Computed values

With GGA-PBEsol, we obtain for monoclinic InScLa2O6 [#14] a heat of formation of -3.1 eV atom⁻¹.
Calculations on monoclinic V6PdPtSi3Ge [#6] with HSE (remark: doubtful: it includes the strain energy of another functional's geometry) yield a heat of formation of -0.5 eV atom⁻¹.
With GGA-PBEsol, we obtain for the (100) surface of tetragonal SnNi2Tb2 [#127] (7.2 Å thick film) an average nearest-neighbor distance of 2.585 Å, a film thickness (nucleus to nucleus) of 5.942 Å and a minimum nearest-neighbour distance of 2.426 Å.
With PBEsol+DMFT, we obtain for an Ag atom occupying a Mn lattice site in rhombohedral TiMnSc2O6 [#146] (1-in-4 replacement) a highest long-lived on-site d-electron moment in the paramagnetic (PM) phase of 4.754 μB and a maximum instantaneous local moment of a d shell of 4.780 μB.
With LDA, we obtain for a neutral As vacancy (site 1 of 2) in La5YAs6 [C2/m] (36-atom cell, from the pure elements) (remark: doubtful: it includes the strain energy of another functional's geometry) an E_form of 3.4 eV.
Calculations on the (11-20) surface of rhombohedral InScSe2 [#166] (9.6 Å thick film) with LDA yield an electron affinity χ of 3.9 eV.
Calculations on tetragonal Co2ZrY [#123] with GGA-PBEsol (remark: doubtful) yield a ⟨v_F⟩ of 3.214 10⁵ m/s.
With r²SCAN, we obtain for a (110) surface slab of AlNiSc2 (thickness ≈ 9 Å, In substituted for the outermost Al) a WF of 3.9 eV.
With GGA-PBEsol, we obtain for a Mo atom occupying a Ga lattice site in tetragonal silver gallium sulfide (1-in-10 replacement) a net magnetic moment of the simulation cell (spin only) of 1 μB and a maximum local spin moment of 0.563 μB.
With r2SCAN+rVV10, we obtain for monoclinic cadmium stannate [#12] (remark: doubtful) a m_h* (harmonic average over directions) of 1.716 mₑ.
With r²SCAN, we obtain for a Hg atom occupying an In lattice site (site 3 of 5) in orthorhombic In8PAs7 [#38] (1-in-16 replacement) a unit cell dimension a of 4.271 Å, a b of 17.23 Å, a cell parameter along the c axis of 12.22 Å, an average nearest-neighbor distance at the 4-coordinate dopant site of 2.626 Å and a change in cell volume per atom of -0.140 %.
Calculations on MgTl2SiTe4 [I-42m] with HSE yield an average volume per atom of 32 Å^3/atom.
With MACE-MPA-0 (machine-learned potential), we obtain for tetragonal In2ZnMg3 [#123] an average volume per atom of 22 Å^3/atom.
Calculations on monoclinic Ag2Y2TeS3 [#8] with GGA-PBEsol yield a m_h* (harmonic average over directions) of 0.446 mₑ, a Hill shear modulus of 28.44 GPa, a VRH-averaged elastic modulus E of 74.54 GPa, a highest Γ-point phonon frequency of the simulation cell of 303.2 cm⁻¹, an E_mix (ref. YAgS2 and YAgTe2, both P-421m) of 22.38 meV atom⁻¹ and a Poisson's ratio (Voigt–Reuss–Hill average) of 0.310.
With BEEF-vdW, we obtain for ScAs [Cmcm] a DOS within ~0.4 eV of E_F of 0.173 states/eV per atom.
With HSE, we obtain for the neutral O vacancy (site 1 of 3) in monoclinic VKS2O8 [#12] (36-atom supercell, referenced to the pure elements) (remark: doubtful: it includes the strain energy of another functional's geometry) an E_form of 3.1 eV.
Calculations on rhombohedral Al5Zn3 [#166] with BEEF-vdW yield a DOS within ~0.4 eV of E_F of 0.373 states/eV per atom.
With r²SCAN, we obtain for the (110) surface of tetragonal Al5Pt4Rh [#83] (9.5 Å thick film) a WF of 4.5 eV.
Calculations on an Al atom occupying a Mg lattice site in tetragonal Ga2TiMg [#123] (1-in-8 replacement) with MS-B86bl yield a DOS within ~0.4 eV of E_F of 0.425 states/eV per atom.
Calculations on the (10-10) surface of trigonal Al2AgCo [#164] (9.8 Å thick film) with GGA-PBEsol yield a DOS within ~0.2 eV of E_F of 0.483 states/eV per atom, a DOS spin polarization near E_F of -12.56 % and a maximum local spin moment of 0.584 μB.
With GGA-PBEsol, we obtain for an Al atom occupying an As lattice site in cubic Fe3As [#223] (1-in-8 replacement) a unit cell dimension a of 4.537 Å, an average nearest-neighbor distance at the 12-coordinate dopant site of 2.535 Å and a change in cell volume per atom of -0.212 %.
With AM05, we obtain for a (001) film of TiSe2 (about 8 Å thick, with S for the outermost Se) a WF of 5.4 eV.
Calculations on monoclinic Mg4Ba2Te5S [#5] with HSE yield an average volume per atom of 31 Å^3/atom.
With HSE, we obtain for orthorhombic CoRhMo2 [#47] an average volume per atom of 13 Å^3/atom.